{"formula": "Mg at the Σ19 (331)[1-10] symmetric tilt grain boundary in fcc Al", "case": "substituting for Al 3.9 Å from the boundary plane, one solute atom per 0.87 nm²", "xc": "r2SCAN", "remark": "this method missed its lab check", "segregation energy relative to a substitutional site in bulk Al (negative = favorable segregation) [eV]": 0.01}